Task: estimate the r²SCAN+SOC result for Nb₂VC (space group P6₃/mmc, No. 194).
Answer: density of states within about 0.2 eV of the Fermi level 0.593 states/eV per atom, largest spin moment on one atom 1.821 μB and largest orbital moment on one atom, in size 0.040 μB

Task: estimate the r²SCAN+D3(BJ) result for BiTaSe4 (space group C2/m).
Answer: volume 26.5 Å³/atom

Task: estimate the r²SCAN result for FeRh₂Al₃ (space group P4/mmm, No. 123).
Answer: formation energy -0.84 eV/atom

Q: What does GW (G₀W₀@r²SCAN) give for Cd₆SiO₈ (space group Fm3̄m, No. 225) (at 2 gigapascals)?
A: The calculated band gap is 1.12 eV.